Task: estimate the DFT (r2SCAN) result for ordered GeTe0.5S0.5 in P2_1/m.
Answer: average Bader volume of Ge 20.4 Å3, average Bader volume of Te 34.7 Å3 and average Bader volume of S 25.4 Å3

Q: What does DFT (r2SCAN) give for cubic Pb2ScTaO6 in Fm-3m?
A: The average Bader volume of Pb is 20.2 Å3, the average Bader volume of Sc is 8.0 Å3, the average Bader volume of Ta is 8.7 Å3 and the average Bader volume of O is 12.9 Å3.

Q: What does DFT (r2SCAN) give for Sr5Al2F16 in Ccce?
A: The average Bader volume of Sr is 16.4 Å3, the average Bader volume of Al is 3.0 Å3 and the average Bader volume of F is 14.4 Å3.

Task: estimate the DFT (r2SCAN) result for CaAgSn2 in Cmcm.
Answer: average Bader volume of Ca 15.3 Å3, average Bader volume of Ag 23.7 Å3 and average Bader volume of Sn 30.6 Å3

Task: estimate the DFT (r2SCAN) result for Fe2PS3 in Pm.
Answer: average Bader volume of Fe 9.3 Å3, average Bader volume of P 14.9 Å3 and average Bader volume of S 16.0 Å3

Q: What does DFT (r2SCAN) give for Ho5Ir2 in C2/c?
A: The average Bader volume of Ho is 21.1 Å3 and the average Bader volume of Ir is 36.2 Å3.

Q: What does DFT (r2SCAN) give for CaCu2SiSe4 in I-42m?
A: The average Bader volume of Ca is 15.6 Å3, the average Bader volume of Cu is 16.1 Å3, the average Bader volume of Si is 8.5 Å3 and the average Bader volume of Se is 32.1 Å3.

Q: What does DFT (r2SCAN) give for Sc4CuAuC2 in P-6m2?
A: The average Bader volume of Sc is 10.5 Å3, the average Bader volume of Cu is 24.4 Å3, the average Bader volume of Au is 27.9 Å3 and the average Bader volume of C is 17.9 Å3.

Task: estimate the DFT (r2SCAN) result for potassium dibromotetranitroplatinate(IV) in P2_1/c.
Answer: average Bader volume of K 20.0 Å3, average Bader volume of Pt 14.9 Å3, average Bader volume of N 7.4 Å3, average Bader volume of Br 35.5 Å3 and average Bader volume of O 15.8 Å3

Q: What does DFT (r2SCAN) give for Ni5Al in C2/m?
A: The average Bader volume of Ni is 12.0 Å3 and the average Bader volume of Al is 4.9 Å3.

Q: What does DFT (r2SCAN) give for LaRh2SbAs in P4/nmm?
A: The average Bader volume of La is 21.6 Å3, the average Bader volume of Rh is 19.6 Å3, the average Bader volume of Sb is 22.7 Å3 and the average Bader volume of As is 17.8 Å3.

Task: estimate the DFT (r2SCAN) result for La8CoRuRh2 in P2/m.
Answer: average Bader volume of La 31.2 Å3, average Bader volume of Co 29.1 Å3, average Bader volume of Ru 35.8 Å3 and average Bader volume of Rh 35.2 Å3

Task: estimate the DFT (r2SCAN) result for Ti6FePd in C2/m.
Answer: average Bader volume of Ti 13.7 Å3, average Bader volume of Fe 18.6 Å3 and average Bader volume of Pd 23.9 Å3

Task: estimate the DFT (r2SCAN) result for CaAuGaAl in Cmc2_1.
Answer: average Bader volume of Ca 13.5 Å3, average Bader volume of Au 30.9 Å3, average Bader volume of Ga 21.2 Å3 and average Bader volume of Al 13.1 Å3

Task: estimate the r2SCAN+rVV10 result for α-oxalic acid (C2H2O4).
Answer: average Bader volume of C 4.2 Å3, average Bader volume of H 1.4 Å3 and average Bader volume of O 15.2 Å3

Q: What does DFT (r2SCAN) give for La8InAl2 in Immm?
A: The average Bader volume of La is 30.4 Å3, the average Bader volume of In is 40.5 Å3 and the average Bader volume of Al is 34.4 Å3.